With GGA-PBE, we obtain for the (11-20) surface of SrCa3O4 (R-3m) (8.6 Å film) a valence band maximum below the vacuum level of 3.30 eV. With HSE06+D3(BJ), we obtain for a two-dimensional crystal of bismuth telluride (Bi₂Te₃) (R-3m) (thickness of 3 layers) a valence band maximum below the vacuum level of 5.15 eV. Experiment gives Bi2Te3 (R-3m) an ionisation energy of 5.3 eV (photoemission threshold).